First-principles data

Calculations on V2SiO4 (Pmma) with r2SCAN+U yield a free path beyond which half of the heat is carried at 300 K by the Boltzmann equation in r2SCAN+U of 61.8 nm and a share of the heat-carrying phonons' scattering that is by four-phonon collisions at 300 K by the Boltzmann equation in r2SCAN+U of 7.0 %. With r2SCAN+U, we obtain for CuMoO4-III a free path beyond which half of the heat is carried at 300 K by the Boltzmann equation in r2SCAN+U of 21.8 nm, a share of the heat-carrying phonons' scattering that is by four-phonon collisions at 300 K by the Boltzmann equation in r2SCAN+U of 14.9 % and a share of the lattice thermal conductivity in r2SCAN+U at 300 K that is left in grains of 50 nm of 64 %. Calculations on the hafnium vanadium oxide HfVO3 (Pnma) with r2SCAN+U yield a free path beyond which half of the heat is carried at 300 K by the Boltzmann equation in r2SCAN+U of 37.2 nm and a share of the heat-carrying phonons' scattering that is by four-phonon collisions at 300 K by the Boltzmann equation in r2SCAN+U of 4.0 %. With r2SCAN+U, we obtain for the lithium nickel titanium oxide Li2Ni3TiO8 (P2_12_12_1) a free path beyond which half of the heat is carried at 300 K by the Boltzmann equation in r2SCAN+U of 107.6 nm and a share of the heat-carrying phonons' scattering that is by four-phonon collisions at 300 K by the Boltzmann equation in r2SCAN+U of 3.0 %. With r2SCAN+U, we obtain for the actinium copper oxide Ac2Cu2O5 (Pbam) a free path beyond which half of the heat is carried at 300 K by the Boltzmann equation in r2SCAN+U of 7.9 nm and a share of the heat-carrying phonons' scattering that is by four-phonon collisions at 300 K by the Boltzmann equation in r2SCAN+U of 12.7 %. Calculations on monoclinic TiO with r2SCAN+U yield a free path beyond which half of the heat is carried at 300 K by the Boltzmann equation in r2SCAN+U of 64.8 nm and a share of the heat-carrying phonons' scattering that is by four-phonon collisions at 300 K by the Boltzmann equation in r2SCAN+U of 3.0 %. With r2SCAN+U, we obtain for CrTaO4 (P2/c) a free path beyond which half of the heat is carried at 300 K by the Boltzmann equation in r2SCAN+U of 92.9 nm and a share of the heat-carrying phonons' scattering that is by four-phonon collisions at 300 K by the Boltzmann equation in r2SCAN+U of 3.0 %. With r2SCAN+U, we obtain for GdMo5O8 (P21/c) a free path beyond which half of the heat is carried at 300 K by the Boltzmann equation in r2SCAN+U of 40.4 nm and a share of the heat-carrying phonons' scattering that is by four-phonon collisions at 300 K by the Boltzmann equation in r2SCAN+U of 5.0 %.